## trigonal Ag1 Bi1 Cd1 Se3 (P3m1)
r²SCAN results
magnetization M: 0.00 μB/atom

## NaAlSe2 (I4/mcm)
DD-RSH-CAM with spin-orbit coupling results
calculated smallest vertical gap relative to the band gap E_g, both from DD-RSH-CAM: 0.19 eV

## antifluorite Be2B
DFT-LDA results
TDDFT absorption depth at 30.4 nm: 153.4 nm
TDDFT absorption depth at 58.4 nm: 13.6 nm
reflectance at a wavelength of 30.4 nm from time-dependent density functional theory: 0.53 %
reflectance at a wavelength of 58.4 nm from time-dependent density functional theory: 15.2 %

## tetragonal Li4 Na5 S12 Ta3 (I-42m)
r²SCAN results
high-frequency dielectric constant ε_∞: 3.67
frequency of the lowest Γ-point optical mode: 32 cm^-1
top of the phonon spectrum at Γ with the LO–TO correction applied: 451 cm^-1
mean wavenumber of the polar vibrational modes: 179 cm^-1